product complex of the gas-phase protonolysis Nb(N(CH3)2)5 + CH3OH → Nb(N(CH3)2)4(CH3O) + HN(CH3)2, singlet state
functional: ωB97X-D3(BJ)
Nb–N distance (bond broken in the reaction): 2.48 Å
MBO of the Nb–N bond that breaks in the reaction: 0.31
H–O distance (bond broken in the reaction): 2.13 Å
MBO of the H–O bond that breaks in the reaction: 0.00
separation of the niobium and oxygen atoms between which the reaction forms a bond: 1.99 Å
Nb-O Mayer bond order (bond formed by the reaction): 0.83

the transition state of the gas-phase protolysis Nb((CH3)3CN)(N(CH3)2)3 + CH3CH(CH3)OH → Nb(CH3CH(CH3)O)((CH3)3CN)(N(CH3)2)2 + HN(CH3)2, singlet path
functional: ωB97X-D3(BJ)
Nb-N distance (breaking bond): 2.18 Å
Nb-N Mayer bond order (breaking bond): 0.65
H-O distance (breaking bond): 1.11 Å
H-O Mayer bond order (breaking bond): 0.62
interatomic distance R(Nb-O) of the incipient bond: 2.28 Å
Mayer bond order (MBO) of the Nb–O bond being formed: 0.45